elpasolite Cs2KAlF6 (Fm-3m); HSE; calculated band gap Eg: 9.00 eV